Calculated properties

BaMo2O4(PO4)2 (P21/c) was studied in r²SCAN, where its largest principal value of the r2SCAN BTE lattice thermal conductivity tensor at room temperature equals 3.24 W m-1 K-1. Mg₂ZnSeS₂ (Cmc2₁, orthorhombic) was studied in r²SCAN, where its largest principal value of the r2SCAN BTE lattice thermal conductivity tensor at room temperature equals 12.93 W m-1 K-1.